gaseous PH(OMe), name: hydrido(methoxo)phosphorus by binary-encounter-Bethe (BEB) theory on Hartree-Fock orbitals with an ωB97M-V threshold (remark: this method missed its lab check) => peak total electron-impact ionization cross section 8.00 Å²
gaseous Cu(NMe2), name: (dimethylamido)copper by binary-encounter-Bethe (BEB) theory on G0W0 levels//ωB97X-D3(BJ) (remark: not checked against measurements) => peak total electron-impact ionization cross section 13.4 Å², electron energy at the peak of the ionization cross section 83 eV